Computed values

crystal, space group, theory, remark, energy of mixing from Li2InAlSe4 and Li2InAlS4 in the I-42m structure [meV/atom]
Li₂InAlSe₃S, "Cm, No. 8", PBEsol+D3(BJ), doubtful: it includes the strain energy of another functional's geometry, 1.470